First-principles data

1. ZrV<sub>3</sub>C<sub>4</sub> in #221, in the TaV<sub>3</sub>C<sub>4</sub> lattice: DFT (LDA) density of states within about 0.2 eV of the Fermi level 0.508 states/eV per atom
2. TaNiGa in #107: DFT-r2SCAN density of states within about 0.2 eV of the Fermi level 0.483 states/eV per atom, mean Fermi velocity 5.009 10⁵ m/s, Drude plasma energy (mean over directions) 5.047 eV, Drude plasma energy (in the basal plane) 4.973 eV, Drude plasma energy (along c) 5.192 eV, resistivity times mean free path, ρλ (mean over directions) 10.76 10⁻¹⁶ Ω m²
3. ZrVAl<sub>2</sub> in #139: DFT-PBEsol density of states within about 0.2 eV of the Fermi level 0.608 states/eV per atom, mean Fermi velocity 3.827 10⁵ m/s, shear modulus (Hill average) 60.60 GPa, Young's modulus (Hill average) 156.8 GPa, elastic constant C11 167.7 GPa, elastic constant C12 124.6 GPa
4. LaYCo in #71, +1.6% strain along [100], no Poisson relaxation: DFT-r2SCAN density of states within about 0.2 eV of the Fermi level 0.870 states/eV per atom, energy relative to the unstrained cell 2.021 meV/atom, uniaxial stress, positive in tension 1.354 GPa
5. ScZr<sub>3</sub> in #25: DFT-r2SCAN (remark: doubtful: the average over energy may be far from the value at the Fermi level itself, and can even change the other way) density of states within about 0.2 eV of the Fermi level 0.833 states/eV per atom, mean Fermi velocity 2.700 10⁵ m/s
6. Hf<sub>2</sub>WPd in #123, +4.5% strain along [110], no Poisson relaxation: LDA+SOC density of states within about 0.2 eV of the Fermi level 0.743 states/eV per atom, mean Fermi velocity 3.664 10⁵ m/s
7. molybdenum diphosphide in #12, +3% (001) biaxial strain, out-of-plane dimension fixed: WC density of states within about 0.2 eV of the Fermi level 0.299 states/eV per atom, energy relative to the unstrained cell 33.42 meV/atom, mean in-plane stress, positive in tension 11.15 GPa
8. Ag<sub>3</sub>Si<sub>2</sub> in #166, in the Cu<sub>3</sub>Si<sub>2</sub> lattice: DFT-r2SCAN density of states within about 0.2 eV of the Fermi level 0.229 states/eV per atom
9. WTa<sub>2</sub>Mo<sub>6</sub> in #162: DFT-PBEsol density of states within about 0.2 eV of the Fermi level 0.482 states/eV per atom
10. Sc2Au2C in R-3m: r²SCAN+D3(BJ)+SOC density of states within about 0.2 eV of the Fermi level 0.214 states/eV per atom
11. Ru2Co in P-62m: DFT-HSE06 density of states within about 0.2 eV of the Fermi level 0.766 states/eV per atom
12. Ca2Co3Au in R-3m: DFT-PBEsol density of states within about 0.2 eV of the Fermi level 0.826 states/eV per atom, spin polarisation near the Fermi level -55.27 %, largest spin moment on one atom 1.391 μB
13. WTaRu<sub>6</sub> in #187: r²SCAN+D3(BJ)+SOC density of states within about 0.2 eV of the Fermi level 1.233 states/eV per atom
14. YTiN<sub>2</sub> in #166, in the YHfN<sub>2</sub> lattice: DFT-PBEsol density of states within about 0.2 eV of the Fermi level 0.372 states/eV per atom, mean Fermi velocity 5.197 10⁵ m/s
15. Sr2ZnSi3 in Cm: DFT-HSE06 density of states within about 0.2 eV of the Fermi level 0.167 states/eV per atom
16. V5Al in P4/mmm: DFT-HSE06 density of states within about 0.2 eV of the Fermi level 0.571 states/eV per atom
17. HfTaNbC<sub>3</sub> in #156, under biaxial strain of -1.2% in the (11-20) plane: DFT-r2SCAN density of states within about 0.2 eV of the Fermi level 0.260 states/eV per atom, Drude plasma energy (mean over directions) 5.714 eV, resistivity times mean free path, ρλ (mean over directions) 11.65 10⁻¹⁶ Ω m², energy relative to the unstrained cell 6.552 meV/atom, mean in-plane stress, positive in tension -7.934 GPa
18. Sr<sub>2</sub>IrRuFe<sub>2</sub>Pb<sub>4</sub> in #21: DFT-PBEsol density of states within about 0.2 eV of the Fermi level 0.921 states/eV per atom, spin polarisation near the Fermi level -45.22 %, largest spin moment on one atom 2.527 μB
19. SnGe<sub>4</sub>C in #44, at p = 3 GPa: DFT-PBEsol density of states within about 0.2 eV of the Fermi level 0.169 states/eV per atom
20. IrIn<sub>6</sub> in #123, under biaxial strain of +3% in the (110) plane: HISS density of states within about 0.2 eV of the Fermi level 0.377 states/eV per atom, mean in-plane stress, positive in tension 1.854 GPa
21. Pt<sub>2</sub>Al<sub>3</sub> in #139, in the Co<sub>2</sub>Al<sub>3</sub> lattice: DFT-PBEsol density of states within about 0.2 eV of the Fermi level 0.202 states/eV per atom
22. L12 CrNi3 in Pm-3m, +1% uniaxial strain along [001]: DFT-r2SCAN density of states within about 0.2 eV of the Fermi level 1.070 states/eV per atom, mean Fermi velocity 2.142 10⁵ m/s, spin polarisation near the Fermi level 80.18 %, largest spin moment on one atom 2.672 μB, energy relative to the unstrained cell 0.405 meV/atom, uniaxial stress, positive in tension 1.363 GPa
23. TaMoAs<sub>2</sub> in #44, under biaxial strain of -2% in the (100) plane: DFT-PBEsol density of states within about 0.2 eV of the Fermi level 0.363 states/eV per atom, mean Fermi velocity 4.753 10⁵ m/s, Drude plasma energy (mean over directions) 3.800 eV, resistivity times mean free path, ρλ (mean over directions) 17.63 10⁻¹⁶ Ω m², energy relative to the unstrained cell 12.42 meV/atom, mean in-plane stress, positive in tension -6.028 GPa
24. beta-molybdenum monoboride in #63, under biaxial strain of +1.2% in the (100) plane: HSEsol density of states within about 0.2 eV of the Fermi level 0.341 states/eV per atom, mean Fermi velocity 7.504 10⁵ m/s, energy relative to the unstrained cell 6.201 meV/atom, mean in-plane stress, positive in tension 8.153 GPa
25. GeTa3C3Sn in Amm2: DFT-r2SCAN density of states within about 0.2 eV of the Fermi level 0.357 states/eV per atom
26. Pd<sub>5</sub>In in #65: DFT-HSE06 density of states within about 0.2 eV of the Fermi level 0.492 states/eV per atom
27. FeIr<sub>4</sub>Ge<sub>3</sub> in #123: DFT-PBEsol density of states within about 0.2 eV of the Fermi level 0.919 states/eV per atom, spin polarisation near the Fermi level -32.90 %, largest spin moment on one atom 2.880 μB
28. Ni<sub>3</sub>AuSn<sub>2</sub> in #191, in the Ni<sub>3</sub>InSn<sub>2</sub> lattice: DFT-r2SCAN density of states within about 0.2 eV of the Fermi level 0.569 states/eV per atom, largest spin moment on one atom 0.000 μB, Drude plasma energy (mean over directions) 4.580 eV, Drude plasma energy (in the basal plane) 3.502 eV, Drude plasma energy (along c) 6.196 eV, resistivity times mean free path, ρλ (mean over directions) 15.37 10⁻¹⁶ Ω m²
29. MgLa2Al7 in P-4m2: HISS density of states within about 0.2 eV of the Fermi level 0.446 states/eV per atom
30. ε1-copper germanide, under biaxial strain of -0.75% in the (001) plane: DFT-r2SCAN density of states within about 0.2 eV of the Fermi level 0.268 states/eV per atom, energy relative to the unstrained cell 0.843 meV/atom, mean in-plane stress, positive in tension -1.335 GPa
31. Y<sub>3</sub>ZrO in #221: DFT (LDA) density of states within about 0.2 eV of the Fermi level 1.044 states/eV per atom
32. TiRu<sub>2</sub>AgAl<sub>2</sub> in #65, in the TiRu<sub>2</sub>RhAl<sub>2</sub> lattice: DFT-HSE06 density of states within about 0.2 eV of the Fermi level 0.416 states/eV per atom